DFT results

Crystal & Symmetry & Case & Theory & Remark & Result \\
\hline
ZnHfN₂ & I4̄2d, #122 & point defect Zn_Hf (q = 0), 32-atom cell & r2SCAN+rVV10 & - & net magnetic moment of the simulation cell (spin only) 2 μ_B; max. atomic spin moment ms 0.288 μ_B \\
YHf₅N₆ & C2/m, #12 & - & r²SCAN & - & formation energy per atom -1.90 eV atom⁻¹ \\
Sn₃PbF₁₂ & P4/mmm, #123 & - & HSE & doubtful: the cell and its end members may not have kept one structure & mixing enthalpy with respect to Fm3̄m SnF₃ and Fm3̄m PbF₃ -19.75 meV per atom \\
Mg3Cu8Zn & Cm & - & r²SCAN & - & a-axis lattice constant 8.483 angstrom; length of lattice vector b 4.894 angstrom; c lattice constant 8.423 angstrom \\
YGeS & P4/nmm & - & mBEEF & - & D(E) averaged from about 0.2 eV below to about 0.2 eV above EF 0.338 states/eV per atom \\
IrPdSi2 & P21/m & - & GGA-PBEsol & - & minimum atomic pair distance r_min 2.390 angstrom \\
Y₂VAsO₈ & I4̄m2, #119 & (100) surface plane, 7.1 Å film & HSE & - & E_surf 0.57 J/m² \\
Ti₆CuAl & P6̄m2, #187 & point defect Vac_Ti (q = 0) (site 2 of 2), 24-atom cell & r²SCAN & - & mean radial displacement of the defect's first coordination shell (positive outward) -0.045 angstrom; largest displacement of a host atom 0.203 angstrom \\
CoAu₅ & P4/mmm, #123 & (101) surface plane, 11.1 Å film & HSE & doubtful: the cells may be in different spin or electronic states, so their differences needn't come from the stated change & net magnetic moment μ 0.37 μ_B/atom \\
Cs₄AuCuAs₂ & C2/m, #12 & point defect Vac_Au (q = 0), 32-atom cell, from the pure elements & WC & doubtful: it includes the strain energy of another functional's geometry & energy of formation 1.41 eV \\
BaNiAuP & P4/nmm, #129 & (100) surface plane, 5.8 Å film & MVS & - & D(E) averaged from about 0.2 eV below to about 0.2 eV above EF 0.578 states/eV per atom \\
AgInP2Se6 & P-31c & sheet, 4 layers & mBEEF & - & valence band maximum below the vacuum level 5.91 eV \\
K2SrCd2O4 & C2/m, no. 12 & rubidium incorporated on the potassium sublattice, substituted fraction x = 1/6 & r²SCAN & - & computed largest energy gap near the Fermi level 1.777 eV; computed occupied-unoccupied gap 1.777 eV \\
CaYSeS & R3m & (11-20) surface, 5.9 Å film & HISS & doubtful: it includes the strain energy of another functional's geometry & E_surf 1.00 J/m² \\
LaCN₂F & Cmcm, #63 & (100) surface plane, 7.7 Å film & HSE & - & E_surf 0.60 J/m² \\
spinel nickel orthogermanate & - & point defect Cu_Ge, 1 in 8 & GGA-PBEsol & - & substitutional energy 2.83 eV \\
VHfNbC3 & P3m1 & (11-20) surface, 6.2 Å film & r2SCAN+rVV10+SOC & doubtful: it includes the strain energy of another functional's geometry & E_surf 3.58 J/m² \\
InAl₂PSb₂ & P3m1, #156 & - & DFT-LDA & - & formation energy per atom -0.17 eV atom⁻¹ \\
FeGaAl & I4mm, #107 & - & r²SCAN & doubtful: the gap is so narrow that the bands may be inverted & orientationally averaged effective hole mass (harmonic average) 0.238 m₀ \\
La₃Cu₄P₄O₂ & I4/mmm, #139 & - & r²SCAN & - & atomic volume 16.9 A^3/atom \\
AlGaBi₂O₈ & Immm, #71 & - & HSE & - & formation energy per atom -1.46 eV atom⁻¹ \\
rocksalt vanadium(III) nitride & - & - & PBEsol+DMFT & - & largest lasting magnetic moment of any d shell in the paramagnetic regime 0.407 μ_B; largest instantaneous d-shell magnetic moment 1.776 μ_B; effective mass enhancement 1.561 \\
WRh5 & Amm2 & (010) surface, 8.2 Å film & mBEEF & doubtful: it includes the strain energy of another functional's geometry & E_surf 2.66 J/m² \\
Ru₂CoNiGe₄ & Cm, #8 & - & HSEsol & - & D(E) averaged from about 0.2 eV below to about 0.2 eV above EF 0.320 states/eV per atom \\